the RPA on formation and cohesion (on r2SCAN's orbitals) predicts that sodium hexafluorostannate [#136] has a RPA cohesive energy of 3.97 eV per atom.
the RPA on formation and cohesion (on r2SCAN's orbitals) gives Sr6ZrO8 [Fm-3m] a RPA cohesive energy of 5.52 eV per atom.
the RPA on formation and cohesion (on r2SCAN's orbitals) predicts that Pd7Ga [#225] has a RPA cohesive energy of 3.75 eV per atom and a compound formation energy from RPA total energies of -0.283 eV per atom.
the RPA on formation and cohesion (on r2SCAN's orbitals) predicts that Mg7Ga [#187] has a RPA cohesive energy of 1.56 eV per atom and a compound formation energy from RPA total energies of -0.02 eV per atom.
the RPA on formation and cohesion (on r2SCAN's orbitals) predicts that HfGeO4 [I41/a] has a RPA cohesive energy of 6.20 eV per atom and a compound formation energy from RPA total energies of -2.86 eV per atom.
the RPA on formation and cohesion (on r2SCAN's orbitals) gives YZnAl [#194] a RPA cohesive energy of 3.39 eV per atom and a compound formation energy from RPA total energies of -0.526 eV per atom.
the RPA on formation and cohesion (on r2SCAN's orbitals) gives (CH6N3)(C3H2O5N5)·H2O [#2] a RPA cohesive energy of 3.98 eV per atom and a compound formation energy from RPA total energies of -0.25 eV per atom.
the RPA on formation and cohesion (on r2SCAN's orbitals) predicts that LiBSe2 [#122] has a RPA cohesive energy of 3.65 eV per atom and a compound formation energy from RPA total energies of -0.71 eV per atom.